Calculated properties

* a-InGaZnO (In:Ga:Zn = 1:1:4), Zn atom (neighbours O at 2.02, 2.02, 2.02 and 2.02 Å; nearest metal Zn at 2.83 Å; 4.18 Å from the defect) at interstitial H (charge 0; as H on metal; nearest metals Zn at 1.8 Å, Zn at 1.9 Å, Zn at 2.9 Å, Zn at 2.9 Å and Ga at 3.2 Å): DFT-r2SCAN (remark: a learned potential made the glass; this form is never the stable one in HSE06) net s spin on the atom (in its PAW sphere) -0.001 electrons, net p spin on the atom (in its PAW sphere) -0.001 electrons, net d spin on the atom (in its PAW sphere) 0.003 electrons
* non-crystalline Ga-Zn oxide of metal composition Ga:Zn = 1:1, Zn atom (neighbours O at 1.92, 1.94, 2.08 and 2.30 Å; nearest metal Ga at 2.79 Å; 5.45 Å from the defect) at an O vacancy holding one H (charge 0; as H on metal; the missing O was bonded to 2 Ga and 1 Zn; nearest metals Zn at 1.8 Å, Ga at 1.9 Å, Zn at 2.5 Å, Ga at 2.8 Å and Ga at 3.3 Å): DFT-r2SCAN (remark: a learned potential made the glass; this form is never the stable one in HSE06) net s spin on the atom (in its PAW sphere) 0.003 electrons, net p spin on the atom (in its PAW sphere) 0.012 electrons, net d spin on the atom (in its PAW sphere) 0.030 electrons
* a-InGaZnO (In:Ga:Zn = 1:1:2), Zn atom (neighbours O at 1.86, 1.88 and 2.00 Å; nearest metal Zn at 3.00 Å; 1.99 Å from the defect) at an O vacancy (charge +1; the missing O was bonded to 2 In and 2 Zn; nearest metals Zn at 2.0 Å, In at 2.1 Å, In at 2.3 Å, Zn at 2.5 Å and In at 3.2 Å): DFT-r2SCAN (remark: a learned potential made the glass; this form is never the stable one in HSE06) net s spin on the atom (in its PAW sphere) 0.009 electrons, net p spin on the atom (in its PAW sphere) 0.017 electrons, net d spin on the atom (in its PAW sphere) 0.013 electrons
* non-crystalline In-Zn oxide of metal composition In:Zn = 1:2, In atom (neighbours O at 2.07, 2.08, 2.14, 2.15 and 2.17 Å; nearest metal Zn at 2.94 Å; 4.42 Å from the defect) at an O vacancy (charge +1; the missing O was bonded to 1 In and 3 Zn; nearest metals Zn at 1.9 Å, Zn at 2.5 Å, In at 2.5 Å, Zn at 2.7 Å and Zn at 3.0 Å): HSE06 on r²SCAN geometries (remark: a learned potential made the glass; this form is never the stable one in HSE06) net s spin on the atom (in its PAW sphere) 0.000 electrons, net p spin on the atom (in its PAW sphere) -0.001 electrons, net d spin on the atom (in its PAW sphere) 0.001 electrons
* amorphous InGaZnO4, O atom (neighbours Zn at 1.92 Å (which has 4 O), Zn at 2.05 Å (5 O), In at 2.10 Å (4 O), In at 2.36 Å (6 O); 2.94 Å from the defect) at an O vacancy (charge +1; the missing O was bonded to 2 In, 1 Ga and 1 Zn; nearest metals Zn at 2.2 Å, In at 2.2 Å, In at 2.4 Å, Ga at 2.8 Å and Zn at 3.2 Å): LAK on r²SCAN geometries (remark: a learned potential made the glass; it may ionize in a larger cell; this form is never the stable one in HSE06) net s spin on the atom (in its PAW sphere) 0.007 electrons, net p spin on the atom (in its PAW sphere) 0.063 electrons
* a-InGaZnO (In:Ga:Zn = 3:2:1), O atom (neighbours In at 2.11 Å (which has 6 O), In at 2.15 Å (5 O), In at 2.19 Å (6 O), Zn at 2.20 Å (5 O); 3.28 Å from the defect) at an O vacancy (charge +1; the missing O was bonded to 2 In and 2 Ga; nearest metals In at 2.1 Å, Ga at 2.3 Å, In at 2.3 Å, Ga at 2.4 Å and In at 3.0 Å): DFT-r2SCAN (remark: a learned potential made the glass; it may ionize in a larger cell; this form is never the stable one in HSE06) net s spin on the atom (in its PAW sphere) 0.007 electrons, net p spin on the atom (in its PAW sphere) 0.031 electrons
* amorphous Ga2O3, Ga atom (neighbours O at 1.81, 1.88, 1.89 and 1.93 Å; nearest metal Ga at 3.01 Å; 4.31 Å from the defect) at an O vacancy (charge +1; the missing O was bonded to 3 Ga; nearest metals Ga at 1.7 Å, Ga at 1.9 Å, Ga at 2.5 Å, Ga at 3.0 Å and Ga at 3.5 Å): HSE06 on r²SCAN geometries (remark: a learned potential made the glass; this form is never the stable one in HSE06) net s spin on the atom (in its PAW sphere) 0.003 electrons, net p spin on the atom (in its PAW sphere) 0.005 electrons, net d spin on the atom (in its PAW sphere) 0.001 electrons
* amorphous In-Ga-Zn oxide (In:Ga:Zn = 2:1:2), Zn atom (neighbours O at 1.90, 1.90 and 1.90 Å; H at 1.82 Å; nearest metal Zn at 3.02 Å; 1.82 Å from the defect) at interstitial H (charge 0; as H on metal; nearest metals Zn at 1.7 Å, Zn at 1.8 Å, In at 2.9 Å, In at 3.3 Å and In at 3.5 Å): DFT-r2SCAN (remark: a learned potential made the glass; the structure isn't a minimum in HSE06; this form is never the stable one in HSE06) net s spin on the atom (in its PAW sphere) -0.004 electrons, net p spin on the atom (in its PAW sphere) 0.014 electrons, net d spin on the atom (in its PAW sphere) 0.041 electrons